{"formula": "antipolar orthorhombic (Pbca) HfO2 doped with 12.5 cat.% Ce", "case": "epitaxially strained to the (111) plane of the polar phase at +2% biaxial strain, in its own lowest-energy orientation, single Hf28Ce4O64 SQS", "xc": "r2SCAN+rVV10", "mean q_B(Ce) [e]": 2.41, "mean q_B(Hf) [e]": 2.73, "mean q_B(O) [e]": -1.35}